{"formula": "Au2Nb", "sg": "I4/mmm, #139", "xc": "DFT-PBEsol", "softest optical mode frequency at q = 0 (negative if unstable) [cm⁻¹]": 134.2}
{"formula": "Ba5SeS3Te", "sg": "Cm", "xc": "PET-MAD-S 1.6 (machine-learned potential)", "softest optical mode frequency at q = 0 (negative if unstable) [cm⁻¹]": 57.03}